Simulation summary

Compound & Symmetry & Functional & Result \\
\hline
Ra₂LaBiO₆ & R3̄ & HSE & calculated band gap Eg 3.61 eV \\
Ca₂SnSe₄ & Cmmm & r2SCAN+rVV10 & Pugh ratio (K/G) 1.55; longitudinal sound velocity 4.13 km s⁻¹; shear sound velocity 2.43 km s⁻¹; average sound velocity 2.70 km s⁻¹; Debye temp. 264 K; κ_min 0.54 W/m-K \\